Simulation summary

crystal; space group; system; observed; method; remark; result
orthorhombic VOBr; Pmmn; sheet, 1L; -; PBE+D3(BJ); -; formation energy per atom -1.7 eV per atom
monoclinic NbAs2; C2/m; neutral As_Nb, As-rich case, periodic cell with 36 atoms; -; DFT-PBE; doubtful; formation energy 2.2 eV
monoclinic SnAl3Y2Si; Cm; Sb_Sn, substituted fraction x = 1/4; -; DFT (r2SCAN); -; density of electronic states g(E) within roughly 0.4 eV on either side of the Fermi level 0.265 states/eV per atom
CuBr2; -; neutral V_Cu in a sheet, supercell of 36 atoms; -; DFT (r2SCAN); doubtful: the cells may be in different spin or electronic states, so their differences needn't come from the stated change; vacuum work function 6.4 eV
HfTiSi4; Pm; -; -; DFT (r2SCAN); -; mean atomic volume 15 Å^3/atom
rhombohedral GaInS3; R3c; neutral S_i, 30-atom host supercell, chemical potentials taken from the elemental phases; -; DFT (r2SCAN); doubtful: it includes the strain energy of another functional's geometry; formation energy 0.9 eV
orthorhombic PdFeB2; Pmn2_1; -; -; MACE-MPA-0 (machine-learned potential); -; mean atomic volume 9 Å^3/atom
triclinic Ga6P3Sb2As; P1; neutral As_Sb, 48-atom host supercell, chemical potentials taken from the elemental phases; -; DFT (r2SCAN); -; formation energy -0.7 eV
trigonal MoWSe3Te; P3m1; -; -; DFT (LDA); -; "calculated maximum gap around the Fermi energy 0.335 eV; calculated energy gap between occupied and unoccupied states 0.335 eV"
wurtzite GaN; P63mc; -; band gap 3.4 eV (2H); HSE06@PBE; -; calculated VBM–CBM gap 2.9 eV
(0001) trigonal CuAu2 surface; P-3m1; t_film = 13.3 Å; -; DFT-PBE; doubtful: it includes the strain energy of another functional's geometry; surface energy 0.5 J/m2
cubic Ag3CuI4; P-43m; -; -; DFT-PBEsol; -; "polycrystalline P-wave velocity 2.861 km s⁻¹; vt (polycrystal) 1.171 km s⁻¹; Debye characteristic temperature from elastic data 125.0 K"
rhombohedral InSbSeTe2; R3m; neutral V_Te (next to 3 In), 35-atom host supercell, chemical potentials taken from the elemental phases; -; PBE+D3(BJ); doubtful; formation energy 1.5 eV
HfSSe; -; sheet; -; WC; doubtful; electron affinity (EA) 4.9 eV
TaNb2CN2; Immm; -; -; PET-MAD-S 1.6 (machine-learned potential); -; formation energy per atom -1.0 eV per atom
TiPtSi; Pnma; (001) surface, 14.8 Å film; -; PW91; doubtful: it includes the strain energy of another functional's geometry; surface energy 2.3 J/m2
(100) orthorhombic GaIn2P2As surface; Imm2; t_film = 6.2 Å; -; DFT-PBE; -; surface energy 0.6 J/m2
monoclinic Ge2Si; P2_1/m; As_Si, substituted fraction x = 1/8; -; GFN1-xTB (tight binding); -; calculated energy gap between occupied and unoccupied states 0.000 eV
theta-Ga2Cu; -; -; -; DFT (r2SCAN); -; density of electronic states g(E) within roughly 0.4 eV on either side of the Fermi level 0.235 states/eV per atom
(110) tetragonal NbTiHfN3 surface; I4mm; t_film = 8.7 Å; -; RPBE; -; vacuum work function 2.3 eV
Ti4HfCN4; R3m; Se substituting for N (site 2 of 4), 25% Se; -; DFT (LDA); -; density of electronic states g(E) within roughly 0.4 eV on either side of the Fermi level 0.435 states/eV per atom
3C-SiC; -; -; -; MEAM (force field); -; "highest zone-center phonon frequency of the computed cell 1140 cm-1; enthalpy of mixing ΔH_mix with respect to pure Fd-3m silicon and Fd-3m carbon -375.3 meV per atom"
(100) orthorhombic ZrTi surface; Pmmn; t_film = 10.7 Å; -; DFT-PBE; doubtful: it includes the strain energy of another functional's geometry; surface energy 1.7 J/m2
rock-salt RbBr; Fm-3m; neutral Li interstitial, 32-atom cell, Br-rich; -; PET-OMat-S (machine-learned potential); -; formation energy 0.3 eV
(100) monoclinic Pb2Si3C5 surface; C2; t_film = 7.5 Å; -; HSE06@PBE; -; VBM depth below vacuum 3.9 eV
ScGe2SbS5; P3m1; -; -; rev-vdW-DF2; -; calculated VBM–CBM gap 0.8 eV
(100) matlockite-type BaFI surface; -; t_film = 11.5 Å; -; DFT (r2SCAN); doubtful: it includes the strain energy of another functional's geometry; surface energy 0.4 J/m2
(11-20) hexagonal FeCo surface; P-6m2; t_film = 7.4 Å; -; DFT-PBE; doubtful; density of electronic states g(E) within roughly 0.2 eV on either side of the Fermi level 2.590 states/eV per atom
trigonal TaSiC2; P3m1; Nb_Ta (site 1 of 4), substituted fraction x = 1/12; -; DFT-PBEsol; doubtful: the average over energy may be far from the value at the Fermi level itself, and can even change the other way; density of electronic states g(E) within roughly 0.4 eV on either side of the Fermi level 0.248 states/eV per atom
(110) tetragonal Ni2LaSiGe surface; I4mm; t_film = 4.1 Å; -; DFT (LDA); -; vacuum work function 4.1 eV
AgInSn; Cm; (010) surface, 8.5 Å film; -; DFT-PBEsol; doubtful; density of electronic states g(E) within roughly 0.2 eV on either side of the Fermi level 0.282 states/eV per atom
cubic MoBaO3; -; neutral V_O, supercell of 40 atoms; -; DFT (r2SCAN); -; density of electronic states g(E) within roughly 0.4 eV on either side of the Fermi level 0.422 states/eV per atom